First-principles data

MoOCl3 adsorbed on Mo(110) with an O precoverage of 10.7 nm⁻², surface cell area 1.12 nm² by rev-vdW-DF2 (remark: the layer rearranges into a higher form than its reference, and a lower one may exist; an adsorbed state may be short-lived; it may split as it lands; a ligand has nearly left the adsorbed molecule; the layer has a lower arrangement that the search missed) → shortest bond from adsorbate Mo to surface Mo 2.61 Å, d_min(Cl–Mo), adsorbate Cl to surface Mo 2.53 Å, d_min(O–Mo), adsorbate O to surface Mo 2.07 Å, longest Mo-Cl bond length in the adsorbate 2.95 Å, Mo–O bond length in the adsorbate 2.00 Å
decomposition of CoH(PF3)4* to Co(PF3)4* + H* over Co/Si-terminated CoSi(100) in the presence of coadsorbed CH3 (5.1 nm⁻²), surface cell area 1.56 nm² by harmonic transition-state theory on r²SCAN+rVV10//rev-vdW-DF2 (remark: the same calculation in rev-vdW-DF2 missed its lab check on clean surfaces' barriers; it may split as it lands; the barrier may be too high, as the path starts above the reactants' lowest state; the slab's lower magnetic state isn't used; may be too fast, as any rise to the separated fragments isn't counted) → lg(k_fwd/s⁻¹) at 200 °C 2.6, lg(k_fwd/s⁻¹) at 300 °C 4.3, lg(k_fwd/s⁻¹) at 400 °C 5.5
H2 adsorbed on Ru(0001) precovered with 1.9 Me-amd per nm², 1.59 nm² cell, Me-amd: N,N'-dimethylacetamidinate by r²SCAN+rVV10//rev-vdW-DF2 (remark: the same calculation in rev-vdW-DF2 missed its lab check on clean surfaces) → binding energy to the surface (negative if bound) -0.65 eV
amorphous indium aluminum oxide (In:Al = 2:1 in atomic ratio) with interstitial hydrogen, mean of the values at the individual sites by r2SCAN (remark: a learned potential made the glass; not checked against measurements; leaves out levels buried in the valence band, so may be too shallow; some of its traps are shallow in r2SCAN, and may ionise in a larger cell) → filled Kohn-Sham defect level relative to the conduction band minimum, charge -1, as a hydroxyl beside two trapped electrons -0.20 eV
GaN(10-10) surface passivated with one fluorine atom on every top-layer gallium and one hydrogen atom on every top-layer nitrogen, etch step *GaF + *NH + HF(g) → *GaF-F + *NH-H (HF splitting its H-F bond over GaF and NH), 0.99 nm² surface cell by HSE06-D3(BJ)//r²SCAN+rVV10 (remark: not checked against measurements) → forward barrier from the adsorbed state 1.87 eV, TS energy relative to isolated reactants 1.33 eV, energy barrier for the reverse reaction 0.39 eV
3C-SiC, Fe-on-Si substitution, 3C polytype, charge +1, spin 1/2, about D2d symmetry, nucleus: C with 4 Si at 1.89 Å, 4.74 Å from the atom with the most spin, mean of 8 alike by HSE06 (remark: the ground state is unsure; may be spin-contaminated) → A_iso(¹³C) -2.04 MHz, b(¹³C) (where A∥ = a + 2b) -1.15 MHz, atomic spin population (Voronoi partitioning) -0.012 electrons, net s-electron spin within the atom's projector augmented-wave sphere -0.001 electrons, net p-electron spin within the atom's projector augmented-wave sphere -0.008 electrons
F_O in low-density a-InGaZnO4 (5.24 g/cm³), site-averaged, E_F at the CBM, relative to ½F2 and ½O2 by DD-PBE0 (remark: a learned potential made the glass; not checked against measurements) → E_f (q = +1) -0.19 eV
amorphous mixed oxide of indium, gallium and zinc in the atomic proportions 3:1:1, O atom (bonded to 3 In; 2.96 Å from the defect) at an O vacancy holding one H (charge +1; as H on metal; the missing O was bonded to 2 In and 2 Zn; nearest metals Zn at 1.7 Å, Zn at 1.8 Å, In at 2.5 Å, In at 2.7 Å and Zn at 3.6 Å) by r2SCAN (remark: not checked against measurements; a learned potential made the glass; without the cell's charged background, about 0.2 eV higher per unit of positive charge; with the core hole its sign may differ) → O 1s binding energy shift without final-state effects, relative to the O average in the defect-free film -0.15 eV, change in the atom's initial-state O 1s binding energy on introducing the defect 0.18 eV
amorphous mixed oxide of indium, gallium and zinc in the atomic proportions 5:1:6, Ga atom (bonded to 5 O; 3.58 Å from the defect) at an O vacancy with one H 2.5 Å away (charge -1; as H on metal; the missing O was bonded to 3 In; the metals nearest to the vacant site are In at 1.9 Å, In at 2.2 Å, In at 2.4 Å, In at 2.5 Å and Ga at 3.6 Å) by r2SCAN (remark: not checked against measurements; a learned potential made the glass; it may ionize in a larger cell; metals trap two of the electrons, and in HSE06 such forms are almost never as stable as charge +1; includes a lasting rearrangement of the glass; without the cell's charged background, about 0.2 eV higher per unit of positive charge; with the core hole its sign may differ) → Ga 1s binding energy shift without final-state effects, relative to the Ga average in the defect-free film 0.38 eV, change in the atom's initial-state Ga 1s binding energy on introducing the defect 0.26 eV
[Zr(H3SiO4)2(OH)3(H2O)]⁻ in aqueous solution, distorted octahedral, singlet, ligand bound by 2 O, protonated at O ×6; ligand, in any protonation state: silicate by ωB97M-V/SMD//B3LYP-D4 with no outer waters → intrinsic atomic orbital (IAO) charge of the Zr atom 1.70 e, mean intrinsic atomic orbital (IAO) charge per H3SiO4 ligand -0.69 e, mean partial charge per coordinated hydroxide in the intrinsic atomic orbital basis -0.48 e, intrinsic atomic orbital (IAO) charge of the aqua ligand 0.11 e, charge of the most positive hydrogen atom in the intrinsic atomic orbital basis 0.427 e
amorphous mixed oxide of indium, gallium and zinc in the atomic proportions 2:1:3, O atom (bonded to 4 Zn; 2.67 Å from the defect) at interstitial H (charge -1; as H on metal; nearest metals Zn at 1.7 Å, Zn at 1.8 Å, Zn at 1.9 Å, Ga at 3.5 Å and In at 3.5 Å) by HSE06 on r²SCAN geometries (remark: such values missed their lab check; a learned potential made the glass; usually not the lowest form at this charge; includes a lasting rearrangement of the glass; the sign means little, as η is near 1) → ¹⁷O quadrupolar coupling constant C_Q 2.14 MHz
bare Ir(111), surface Ir atom (bonded to 9 Ir, and to N of the adsorbate; 0.1 Å above the adsorbate-free surface's top heavy atom; one of 2 alike) beside intact adsorbed Al(NMe2)3, coverage 0.98 per nm² by r²SCAN ΔSCF on r²SCAN+rVV10 geometries (remark: its lab check passed, but had no case like this) → Ir 4f7/2 binding energy (referenced to the Fermi level, calibrated to one measured line) 60.68 eV, iridium 4f7/2 core-electron binding energy shift (ΔCEBE) from the same level in the substrate -0.13 eV, initial-state contribution to the Ir 4f7/2 core-level shift relative to the substrate peak -0.23 eV, final-state relaxation term in BE(Ir 4f7/2) − BE(substrate Ir 4f7/2) 0.10 eV
w-Al0.67Sc0.33N with 8.33% As on the anion sublattice, unstressed, one Al32Sc16N44As4 SQS, +P to −P along the lowest unconstrained path located, 48 f.u. switched by r2SCAN (remark: not checked against measurements) → switching barrier E_b 53.4 meV per formula unit
Al(C2H5)I(ads) → Al(C2H5)(ads) + I(ads) on Al-terminated D023-ZrAl3(110) by r²SCAN+rVV10//rev-vdW-DF2 (remark: this method puts whole depositions too far uphill) → surface reaction energy ΔE, each adsorbate in its own cell -0.21 eV
the aqueous cleavage of the Si-Sb bond of Si(OH)3-SbH2 (a cluster model of antimony-doped silicon) by HF, 3 further explicit waters, etchant at 1 mol/L, associative path by ωB97M-V/C-PCM//B3LYP-D4 (remark: this method missed its lab check) → relative free energy of the product complex (PC) at 25 °C, with the sum of the isolated reactants set to zero -84.8 kJ/mol
amorphous mixed oxide of indium, gallium and zinc in the atomic proportions 1:1:4, In atom (bonded to 6 O; 3.54 Å from the defect) at an O vacancy with one H 3.6 Å away (charge -1; as H on metal; the missing O was bonded to 2 In and 2 Zn; the metals nearest to the vacant site are In at 1.8 Å, In at 2.1 Å, Zn at 2.3 Å, Zn at 2.4 Å and In at 3.5 Å) by r2SCAN (remark: not checked against measurements; a learned potential made the glass; it may ionize in a larger cell; metals trap two of the electrons, and in HSE06 such forms are almost never as stable as charge +1; without the cell's charged background, about 0.2 eV higher per unit of positive charge; with the core hole its sign may differ) → In 1s binding energy shift without final-state effects, relative to the In average in the defect-free film -0.30 eV, change in the atom's initial-state In 1s binding energy on introducing the defect -0.11 eV